Computed values

We ran r2SCAN on orthorhombic ScHf$_2$Pt$_3$ [Pmmn, orthorhombic] and found that its mean Bader effective charge Q$_B$ of Sc is 1.67 e, its mean Bader effective charge Q$_B$ of Hf is 1.85 e and its mean Bader effective charge Q$_B$ of Pt is -1.79 e.